HSE06 predicts that Ba₆SbP₃ (space group No. 11) has a computed band gap Eg of 1.09 eV.
r²SCAN+U gives Ba₂CuMn(P₂O₇)₂ (space group No. 1) an electron density-of-states effective mass of 17 m₀, a 300 K effective density of conduction-band states NC of 1.7e+21 cm⁻³, an energy offset of the next same-spin conduction band of 3.55 eV, a hole DOS mass mdh of 19 m₀, an effective density of states in the valence band at 300 K of 2e+21 cm⁻³ and a ΔE to next VB (same spin) of 0.92 eV.
r²SCAN + SOC gives YSbTe (space group Pnma) a spin-orbit-induced spin splitting in the valence band of 0.00 meV, a valence-band spin-splitting coefficient α of 0.00 eV Å, a conduction-band spin splitting Δc of 0.00 meV and a SOC-induced spin-splitting parameter α (conduction band) of 0.00 eV Å.
r²SCAN+rVV10 gives kermesite (Sb₂OS₂) an average atomic basin volume of antimony from Bader analysis of 21.3 Å3, an average atomic basin volume of oxygen from Bader analysis of 13.8 Å3 and an average atomic basin volume of sulfur from Bader analysis of 27.4 Å3.
r2SCAN gives HfZrCo₄ (space group No. 216) an electronic density of states N(EF) with SO coupling of 0.53 per eV per atom and a cohesion energy calculated with SO coupling of 5.27 eV/atom.
HSE06 gives Rb₃AgMn₂Br₉ (space group No. 164) a computed energy gap for one spin direction of 4.62 eV.
r²SCAN+U+rVV10 predicts that CsMnICl₆ (space group No. 5) has a net magnetization of 0.33 μB/atom.
r2SCAN predicts that BiWSbO₆ (space group No. 5) has an enthalpy of formation of -1.82 eV/atom.
r2SCAN gives La₃Pt₂In₃ (space group No. 189) an ε2 at 3 eV excluding the intraband (Drude) term of 11 and an ε2 at 5 eV excluding the intraband (Drude) term of 7.2.
r2SCAN predicts that Pd₄Pt₁₅Ag (space group No. 123) has a plasma frequency of 5.80 eV, an rms band velocity at the Fermi level of 3.58 ×10⁵ m/s, a ρλ of 6.30 ×10⁻¹⁶ Ω m², an ωp,min of 5.33 eV, a plasma frequency along the direction where it is highest of 6.02 eV and a ρλ along the most favorable axis of 5.71 ×10⁻¹⁶ Ω m².
r2SCAN predicts that BiPt₃O₈ (space group No. 186) has a Bi 6s PDOS per atom integrated over occupied states of 1.7, an occupied Bi 6s band centre relative to EF of -9.25 eV, a Bi 6p PDOS per atom integrated over occupied states of 1.2, an occupied Bi 6p band centre relative to EF of -5.08 eV, a Pt 5d PDOS per atom integrated over occupied states of 7.6 and an occupied Pt 5d band centre relative to EF of -4.49 eV.
r2SCAN gives K₂Li₄SbP (space group No. 25) a cell volume per atom of 24.6 Å³ per atom.
r2SCAN predicts that Hf2Pt9Ag (space group P4/mmm) has a distance between the nearest hafnium and platinum atoms of 2.76 Å, a first-neighbor distance r(Pt–Pt) of 2.81 Å and a distance between the nearest platinum and silver atoms of 2.82 Å.
r2SCAN predicts that Ni10ZnP3 (space group P-3m1) has an ε2 at 3 eV excluding the intraband (Drude) term of 11 and an ε2 at 5 eV excluding the intraband (Drude) term of 6.5.
r2SCAN predicts that PdCrS₂ (space group No. 194) has an enthalpy of formation of -0.56 eV/atom.
r²SCAN+U predicts that SrTi₂Nb₂O₆ (space group No. 123) has an average partial charge on strontium by Bader partitioning of 1.67 e, an average partial charge on titanium by Bader partitioning of 1.97 e, an average partial charge on niobium by Bader partitioning of 1.20 e and an average partial charge on oxygen by Bader partitioning of -1.34 e.